Q: What does r2SCAN with HSE06 band edges give for orthorhombic TlTaS3 (Pnma)?
A: The p type limit above valence band is 0.43 eV and the n type limit below conduction band is -0.14 eV.

Q: What does r2SCAN with HSE06 band edges give for tetragonal CuGa3As2Se2 (P-4m2)?
A: The p type limit above valence band is -0.10 eV and the n type limit below conduction band is 0.07 eV.

Q: What does r2SCAN with HSE06 band edges give for MgMo3S4 (P-1)?
A: The p type limit above valence band is 0.04 eV and the n type limit below conduction band is 1.19 eV.

Task: estimate the r2SCAN with HSE06 band edges result for chalcopyrite MgGeP2.
Answer: p type limit above valence band 0.38 eV and n type limit below conduction band 0.18 eV

Q: What does r2SCAN with HSE06 band edges give for zinc-blende BeSe (F-43m)?
A: The p type limit above valence band is -0.70 eV and the n type limit below conduction band is 0.38 eV.

Q: What does r2SCAN with HSE06 band edges give for orthorhombic Mg2OSe (Pmmn)?
A: The p type limit above valence band is -0.22 eV and the n type limit below conduction band is 0.36 eV.

Task: estimate the r2SCAN with HSE06 band edges result for trigonal Ti2SnO6 (P-31m) (remark: only lower bounds).
Answer: p type limit above valence band 1.71 eV and n type limit below conduction band -0.24 eV

Task: estimate the r2SCAN with HSE06 band edges result for tetragonal SiS2 (I-42d).
Answer: p type limit above valence band -0.09 eV and n type limit below conduction band -0.10 eV

Q: What does r2SCAN+rVV10 with HSE06 band edges give for tetragonal Cd2SnSiAs4 (I-4)?
A: The p type limit above valence band is 0.01 eV and the n type limit below conduction band is -0.31 eV.

Task: estimate the r2SCAN+rVV10 with HSE06 band edges result for rhombohedral Sb2TeSe2 (R3m).
Answer: p type limit above valence band -0.25 eV and n type limit below conduction band 0.24 eV

Q: What does r2SCAN+rVV10 with HSE06 band edges give for monoclinic AgZnInSe3 (Cm)?
A: The p type limit above valence band is 0.10 eV and the n type limit below conduction band is 0.01 eV.

Task: estimate the r2SCAN with HSE06 band edges result for monoclinic Bi3In5S12 (C2/m).
Answer: p type limit above valence band 0.97 eV and n type limit below conduction band 0.38 eV

Task: estimate the r2SCAN with HSE06 band edges result for Ca2HfZrO6 (P21/c).
Answer: p type limit above valence band 1.63 eV

Task: estimate the r2SCAN with HSE06 band edges result for Ca3Al2P4 (C2/c).
Answer: p type limit above valence band -0.20 eV and n type limit below conduction band -0.15 eV

Task: estimate the r2SCAN with HSE06 band edges result for tetragonal Na2HgO2 (I4/mmm) (remark: only lower bounds).
Answer: p type limit above valence band -0.08 eV and n type limit below conduction band -0.45 eV

Q: What does r2SCAN+rVV10 with HSE06 band edges give for monoclinic BiScS3 (P21/m) (remark: only lower bounds)?
A: The p type limit above valence band is 0.37 eV and the n type limit below conduction band is 0.18 eV.

Task: estimate the r2SCAN with HSE06 band edges result for Sr2InTaO6 (C2/m).
Answer: p type limit above valence band 1.90 eV and n type limit below conduction band 1.47 eV

Q: What does r2SCAN with HSE06 band edges give for SrS2 (I4/mcm)?
A: The p type limit above valence band is -1.28 eV and the n type limit below conduction band is 1.34 eV.

Q: What does r2SCAN with HSE06 band edges give for cubic Sc2O3 (remark: only lower bounds)?
A: The p type limit above valence band is 0.75 eV and the n type limit below conduction band is -0.29 eV.

Q: What does r2SCAN with HSE06 band edges give for rhombohedral YZnPO (R-3m)?
A: The p type limit above valence band is -0.68 eV and the n type limit below conduction band is 0.67 eV.

Task: estimate the r2SCAN with HSE06 band edges result for α′-Ga2S3 (Cc) (remark: only lower bounds).
Answer: p type limit above valence band 0.15 eV and n type limit below conduction band 0.21 eV

Task: estimate the r2SCAN with HSE06 band edges result for AgAl3As2Se2 (P-4m2).
Answer: p type limit above valence band 0.35 eV and n type limit below conduction band 0.97 eV

Q: What does r2SCAN with HSE06 band edges give for ZnWO4 (P2/c)?
A: The p type limit above valence band is 1.57 eV and the n type limit below conduction band is 0.00 eV.

Q: What does r2SCAN with HSE06 band edges give for orthorhombic Mg2SnGeN4 (Pmn21)?
A: The p type limit above valence band is 1.14 eV and the n type limit below conduction band is -0.08 eV.